DFT results

With GGA-PBEsol, we obtain for CoRu7 in P4/mmm (+0.8% uniaxial strain along [001]) a mean transverse strain of -0.240 %.
Calculations on HfZr3S8 in P-42m (at 3 GPa) with GGA-PBE yield a volume of 20 Å³/atom.
Calculations on C2SiSn in P6_3mc (+4.5% shear strain between [1-100] and [0001]) with revPBE (remark: doubtful) yield an electron effective mass of 0.31 m_e.
With r²SCAN, we obtain for an ultrathin sheet of MoSe4W an electron affinity of 3.9 eV.